Computed values

Task: estimate the r²SCAN result for Ru impurity in WC (tungsten monocarbide) in P-6m2, hexagonal (chemical potentials bounded by the elemental phases or spontaneous vacancy formation, competing compounds not considered) (remark: this method missed its lab check; this route is in doubt).
Answer: Q (V_C mechanism, equilibrium, W-rich, from the most stable site) 10.99 eV and equilibrium Ea for C-vacancy-assisted diffusion from the ground-state site, C-rich 12.37 eV

Q: What does r2SCAN+rVV10 give for antipolar orthorhombic (Pbca) ZrO2 with In on 12.5% of the cation sites and Nb on 12.5% of the cation sites (stress-free, one quasi-random Zr24In4Nb4O64 cell)?
A: The mean net Bader charge of In is 2.03 e, the mean net Bader charge of Zr is 2.69 e, the mean net Bader charge of Nb is 2.88 e and the mean net Bader charge of O is -1.31 e.

Q: What does PBEsol ΔSCF on r2SCAN+rVV10 geometries give for an N atom (bonded to 2 C, and to Hf of the surface) of intact adsorbed imidazole on hydroxylated monoclinic HfO2(-111) surface (2.3 terminal OH/nm², 2.3 bridging OH/nm²) (θ = 0.76 nm⁻²) (remark: its lab check passed, but had no case like this)?
A: The N 1s BE (vs. E_vac of the adsorbate-free surface, one-point calibration to experiment) is 405.13 eV.

Task: estimate the r²SCAN result for an O atom (bonded to 2 In, 1 Ga and 1 Zn; 3.49 Å from the defect) at an O vacancy holding one H (charge +1; as H on metal; the missing O was bonded to 3 In and 1 Ga; nearest metals Ga at 1.9 Å, In at 2.2 Å, In at 2.4 Å, In at 2.6 Å and Zn at 3.3 Å) in amorphous InGaZnO4 of low density (5.53 g/cm³) (remark: not checked against measurements; a learned potential made the glass; includes a lasting rearrangement of the glass; without the cell's charged background, about 0.2 eV higher per unit of positive charge; with the core hole its sign may differ).
Answer: initial-state O 1s core-level shift (CLS) from the mean O binding energy in the defect-free film 0.21 eV and initial-state chemical shift of the O 1s XPS binding energy from the same atom's defect-free value -0.12 eV

Q: What does LAK on r2SCAN geometries give for an O atom (bonded to 2 In and 2 Ga; 3.89 Å from the defect) at interstitial H (charge -1; as a hydroxyl; nearest metals Ga at 2.3 Å, In at 2.6 Å, Ga at 2.7 Å, In at 3.0 Å and Ga at 3.5 Å) in amorphous In-Ga-O with In:Ga = 2:1 (remark: such values missed their lab check; a learned potential made the glass; it may ionize in a larger cell; metals trap two of the electrons, and in HSE06 such forms are almost never as stable as charge +1; includes a lasting rearrangement of the glass)?
A: The ¹⁷O NMR quadrupolar coupling parameter C_Q is 4.03 MHz.

Q: What does r²SCAN give for Dy-doped wurtzite AlN with Dy on 8.33% of cation sites (0 GPa, Al44Dy4N48 quasirandom supercell, single configuration) (remark: not checked against measurements)?
A: The lattice parameter a is 3.169 Å and the c is 5.034 Å.

Task: estimate the RPBE result for a single adsorbed Ir atom on Ir(111) surface-alloyed with Zr to 25% of the top layer (remark: not checked against measurements; functionals disagree on its spin; the added element's arrangement is assumed).
Answer: Ed (hopping, easiest direction) 0.712 eV and Ea for exchange with a surface atom 1.055 eV

Task: estimate the PBEsol on r2SCAN+rVV10 geometries result for CaTiO3 (perovskite, 8 f.u.) with Al-for-Ti substitution (×1) and interstitial H (×1) (most stable configuration found, fully relaxed, P1 symmetry, pseudocubic a ≤ b ≤ c) (remark: this method missed its lab check).
Answer: electronic contribution to the permittivity along a 5.79, optical dielectric constant along the b axis 5.83 and ε∞ (E ∥ c) 5.74